Calculated properties

Task: estimate the WC result for a CdHg2S3(100) slab in #44 (film 10.4 angstroms in thickness).
Answer: IP 5.64 eV

Task: estimate the hybrid DFT (HSE06) result for the (10-10) surface of MgCd2S3 in P-3m1 (9.8 Å film).
Answer: IP 5.64 eV

Task: estimate the DFT (LDA) result for a Pb2SeTe(100) slab in #129 (film 8.9 angstroms in thickness).
Answer: IP 4.67 eV

Task: estimate the r2SCAN+rVV10 result for a sheet of Sn2PtS6 in R-3 (1 layer).
Answer: IP 7.02 eV

Task: estimate the HSE06+D3 result for a sheet of In2TeSe in P-3m1 (1 layer) (remark: doubtful).
Answer: IP 5.87 eV

Q: What does hybrid DFT (HSE06) give for a nanosheet of GeO?
A: The IP is 6.27 eV.

Task: estimate the DFT (PBEsol) result for a BaPdO3(010) slab in #12 (film 5.6 angstroms in thickness).
Answer: IP 4.60 eV

Task: estimate the rVV10 result for a nanosheet of CdI2-type SiS2 in #164 (number of layers: 1).
Answer: IP 6.62 eV

Q: What does DFT (PBEsol) give for a Ca2PbSnO6(010) slab in #14 (film 11.6 angstroms in thickness)?
A: The IP is 6.22 eV.

Q: What does HISS give for a RbNiBr3(10-10) slab in #194 (film 6.3 angstroms in thickness) (remark: not the ground state)?
A: The IP is 6.67 eV.

Task: estimate the hybrid DFT (HSE06) result for a nanosheet of Hf3S4Se2.
Answer: IP 6.62 eV

Q: What does r2SCAN+D4 give for a MgZn4Se4Te(100) slab in #44 (film 8.2 angstroms in thickness)?
A: The IP is 5.69 eV.